DFT results

According to PET-OMat-S (machine-learned potential), Ru$_2$Ta in Fd$\bar{3}$m, #227 has an average volume per atom of 15.6 A^3/atom.